DFT results

* tetragonal SrTiAsF (space group #129): r2SCAN (remark: metallic, and in good metals electrons carry most of the heat) bulk over shear modulus 1.76, longitudinal sound speed 4.95 km/s, transverse sound speed 2.82 km/s, mean sound speed 3.13 km/s, Debye temperature 345 K, minimum lattice thermal conductivity 0.80 W/(m K)
* orthorhombic Ba₃Au₃Zn₂ (space group #63): r2SCAN (remark: metallic, and in good metals electrons carry most of the heat) bulk over shear modulus 2.77, longitudinal sound speed 2.41 km/s, transverse sound speed 1.19 km/s, mean sound speed 1.33 km/s, Debye temperature 128 K, minimum lattice thermal conductivity 0.28 W/(m K)
* rhombohedral sodium indate (space group #166): r2SCAN bulk over shear modulus 1.65, longitudinal sound speed 5.77 km/s, transverse sound speed 3.34 km/s, mean sound speed 3.71 km/s, Debye temperature 478 K, minimum lattice thermal conductivity 1.3 W/(m K)
* monoclinic MnV₄O₁₂ (space group #5): r2SCAN+U bulk over shear modulus 2.01, longitudinal sound speed 5.38 km/s, transverse sound speed 2.94 km/s, mean sound speed 3.28 km/s, Debye temperature 410 K, minimum lattice thermal conductivity 1.1 W/(m K)